Computed values

According to RPBE ΔSCF on r2SCAN+rVV10 geometries, an F atom (in F3S; bonded to S; one of 3 alike) of reacted SF6 (split into F3S (on Rh) and 3 × F (on Rh)) on bare Rh(111) (coverage 1.01 per nm²) (remark: its lab check passed, but had no case like this; other products may be lower) has a core-level F 1s binding energy (from the Fermi level, calibrated to one measured line) of 685.82 eV. At the r2SCAN ΔSCF on r2SCAN+rVV10 geometries level, an F atom (no bond to the surface; accepting 3 H bonds from N) of reacted HF (split into F (with no bond to the surface) and H (on N)) on AlN(10-10) slab with each top Al terminated by a single NH2 and each top N by a single H (coverage 1.08 × 10¹⁴ cm⁻²) (remark: its lab check passed, but had no case like this; other products may be lower) shows a core-level F 1s binding energy (from the vacuum level of the adsorbate-free surface, calibrated to one measured line) of 686.82 eV. According to r2SCAN ΔSCF on r2SCAN+rVV10 geometries, an F atom (in F4Mo; bonded to Mo, and to Mo of the surface; one of 3 alike) of reacted MoF6 (split into F4Mo (on Mo) and 2 × F (on Mo)) on bare (110)-oriented molybdenum surface (coverage 0.89 × 10¹⁴ cm⁻²) (remark: its lab check passed, but had no case like this; other products may be lower) has a core-level F 1s binding energy (from the Fermi level, calibrated to one measured line) of 684.45 eV. According to PBEsol ΔSCF on r2SCAN+rVV10 geometries, an F atom (bonded to Si of the surface; one of 3 alike) of reacted SF6 (split into F3S (on Co) and 3 × F (on Si)) on uncovered (111) face of CoSi2 with a terminal silicon–cobalt–silicon trilayer (coverage 0.91 × 10¹⁴ cm⁻²) (remark: its lab check passed, but had no case like this; other products may be lower) has a core-level F 1s binding energy (from the Fermi level, calibrated to one measured line) of 684.79 eV. At the r2SCAN ΔSCF on r2SCAN+rVV10 geometries level, an F atom (bonded to 3 Cu of the surface) of adsorbed atomic F on bare (111)-oriented copper surface (coverage 1.14 × 10¹⁴ cm⁻²) (remark: its lab check passed, but had no case like this) shows a core-level F 1s binding energy (from the Fermi level, calibrated to one measured line) of 683.06 eV. According to PBEsol ΔSCF on r2SCAN+rVV10 geometries, an F atom (bonded to Mo; F-Mo 1.82 Å; one of 2 alike) of intact adsorbed MoF6 on clean monoclinic HfO2(-111) surface (coverage 0.76 × 10¹⁴ cm⁻²) (remark: its lab check passed, but had no case like this; at best metastable, as a reacted form is lower; less sure, as electrons probably drifted into a level that the hole pulls down) has a core-level F 1s binding energy (from the vacuum level of the adsorbate-free surface, calibrated to one measured line) of 690.86 eV. According to r2SCAN ΔSCF on r2SCAN+rVV10 geometries, an F atom (bonded to Al of the surface; one of 2 alike) of reacted NF3 (split into NO (with O from the slab, with no bond to the surface) and 3 × F (on Al)) on amorphous Al2O3 with 7.2 F per nm² (coverage 0.90 per nm²) (remark: its lab check passed, but had no case like this; one small patch, and a learned potential made the glass; the surface is metastable, as it has a lower form; other products may be lower; less sure, as electrons probably drifted into a level that the hole pulls down) has a core-level F 1s binding energy (from the vacuum level of the adsorbate-free surface, calibrated to one measured line) of 691.84 eV. At the PBEsol ΔSCF on r2SCAN+rVV10 geometries level, an F atom (bonded to Ga of the surface) of reacted HF (split into F (on Ga) and H (on N)) on bare GaN(10-10) (coverage 1.01 per nm²) (remark: its lab check passed, but had no case like this; other products may be lower) shows a core-level F 1s binding energy (from the vacuum level of the adsorbate-free surface, calibrated to one measured line) of 688.75 eV. According to r2SCAN ΔSCF on r2SCAN+rVV10 geometries, an F atom (bonded to W; one of 2 alike) of intact adsorbed WF6 on bare (100) face of MgO (coverage 0.71 × 10¹⁴ cm⁻²) (remark: its lab check passed, but had no case like this; a bond of the surface opens; less sure, as electrons probably drifted into a level that the hole pulls down) has a core-level F 1s binding energy (from the vacuum level of the adsorbate-free surface, calibrated to one measured line) of 689.73 eV. At the HSE06 ΔSCF on r2SCAN+rVV10 geometries level, an F atom (in C4F6; bonded to C; F-C 1.31 Å; one of 3 alike) of reacted hexafluorobutadiene (turned into C5H3F6 (with CH3 from the slab, on Si)) on α-cristobalite-type SiO2(101) with 4.9 CH3/nm² attached to surface silicon atoms (coverage 0.61 × 10¹⁴ cm⁻²) (remark: its lab check passed, but had no case like this; other products may be lower) shows a core-level F 1s binding energy (from the vacuum level of the adsorbate-free surface, calibrated to one measured line) of 693.37 eV. At the r2SCAN ΔSCF on r2SCAN+rVV10 geometries level, a surface F atom (bonded to Si; level with the adsorbate-free surface's top heavy atom) beside reacted GaMe3 (split into C2H6Ga (on Si) and CH3 (on Si)) on fluorine-passivated Si(100)-2×1 surface with a single F on every dimer atom (coverage 0.85 × 10¹⁴ cm⁻²) (remark: its lab check passed, but had no case like this; other products may be lower) shows a core-level F 1s binding energy (from the vacuum level of the adsorbate-free surface, calibrated to one measured line) of 692.91 eV. At the PBEsol ΔSCF on r2SCAN+rVV10 geometries level, an F atom (bonded to Al of the surface) of adsorbed atomic F on bare Al(111) (coverage 0.91 per nm²) (remark: its lab check passed, but had no case like this) shows a core-level F 1s binding energy (from the Fermi level, calibrated to one measured line) of 683.94 eV.